Computed values

formula & symmetry & functional & density of states within about 0.4 eV of the Fermi level [states/eV per atom] & energy of mixing from Ta3Ru and Ta3Os in the P4/mmm structure [meV/atom] \\
\hline
RuOs$_3$Ta$_{12}$ & #139 & optB86b-vdW & 0.519 & -0.868 \\